DFT results

orthorhombic NiSbO2 [C2221], +3% axial strain along [100] at fixed cross-section by DFT-r2SCAN => mean nearest-neighbour (NN) spacing 2.019 Å, shortest center-to-vertex distance in the O coordination polyhedron 2.017 Å, largest O–ligand distance in the first coordination shell 2.309 Å
orthorhombic GaAl5P3As3 [Pmm2], using the GaAl5P3Sb3 cell parameters by DFT-r2SCAN => mean nearest-neighbour (NN) spacing 2.495 Å, As-site bond length averaged over the 4 nearest neighbours 2.548 Å